formula	space group	system	theory	remark	result
hawleyite (CdS)	-	interstitial Cr (Crᵢ)	HSE06 hybrid DFT	-	minimum Cr–S interatomic distance in charge state +3 2.29 Å; minimum Cr–S interatomic distance in charge state +1 2.53 Å
substitutional Cr on the Mo site with an adjacent H adatom in freestanding single-layer 2H-MoS₂	-	-	HSE06 hybrid DFT	such sites, shapes and spins missed their lab check	dNN(Cr–S), q = +1 2.29 Å; net Bader charge of Cr in the +1 charge state 1.21 e; dNN(H–S), q = +1 1.35 Å; h_H above the outer atomic plane (q = +1) 1.20 Å; net Bader charge of H in the +1 charge state 0.10 e; dNN(Cr–S), q = 0 2.29 Å
1T-HfS2	P-3m1	interstitial Cr	HSE06 hybrid DFT	this charge state isn't settled	minimum Cr–S interatomic distance in charge state +3 2.45 Å; minimum Cr–S interatomic distance in charge state +2 2.49 Å